transition-state theory on rev-vdW-DF2//r2SCAN+rVV10 predicts that the reaction SiCl4(g) → SiCl3* + Cl* (dissociative adsorption) at the two atoms of one dimer (bare Si and bare Si) on otherwise H-covered Si(001) with a (2×1) reconstruction (2.36 nm² supercell) (remark: r2SCAN+rVV10 missed its lab check on barriers) has a log10 of the rate of crossing the barrier in s⁻¹ (from the gas at 1 Torr, per free site, 400 °C) of 1.5, a log10 of the rate of crossing the barrier in s⁻¹ (from the gas at 1 Torr, per free site, 600 °C) of 1.6, a log10 of the rate of crossing the barrier in s⁻¹ (from the gas at 1 Torr, per free site, 800 °C) of 1.7, a log10 of the rate of crossing the barrier in s⁻¹ (from the gas at 1 Torr, per free site, 1000 °C) of 1.8, a log10 of the rate constant of crossing the barrier in s⁻¹ (from the adsorbed state, 400 °C) of 9.7 and a log10 of the rate constant of crossing the barrier in s⁻¹ (from the adsorbed state, 600 °C) of 10.2. transition-state theory on r2SCAN+rVV10 predicts that the etch step (*O)2SiF2 + HF(g) → (*O)SiF3 + *OH (HF breaking the Si-O back bond; once the site has reacted with 1 HF) on a-SiO2 (1.4 free OH nm⁻²) (fourfold-coordinated Si, initially 1.58/1.58 Å from its F neighbors and 1.59/1.60 Å from its O neighbors, 1.60 Å bond dissociates, 1.45 nm² simulation cell) (remark: this method missed its lab check on barriers; one patch of a glass that a learned potential made; one site of one small amorphous model; the surface is metastable, as it has a lower form) has a log10 of the rate of crossing the barrier in s⁻¹ (from the gas at 1 Torr, per free site, 25 °C) of -4.7, a log10 of the rate of crossing the barrier in s⁻¹ (from the gas at 1 Torr, per free site, 250 °C) of -1.7, a log10 of the rate of crossing the barrier in s⁻¹ (from the gas at 1 Torr, per free site, 600 °C) of 0.0, a log10 of the rate constant of crossing the barrier in s⁻¹ (from the adsorbed state, 25 °C) of -2.9, a log10 of the rate constant of crossing the barrier in s⁻¹ (from the adsorbed state, 250 °C) of 3.5 and a log10 of the rate constant of crossing the barrier in s⁻¹ (from the adsorbed state, 600 °C) of 6.9.